{"formula": "Sn3Ca4O10", "sg": "I4/mmm", "xc": "DFT (PBEsol)", "mean electron mass [electron masses]": 0.32}
{"formula": "AlNa3F6", "sg": "I4/mmm", "xc": "DFT (PBEsol)", "mean electron mass [electron masses]": 0.61}